Calculated properties

PdSe (space group No. 225) by DFT-PBEsol => bulk modulus 130 GPa
Hf5ZrN6 (space group No. 187) by MACE-MPA-0 (machine-learned potential) => bulk modulus 263 GPa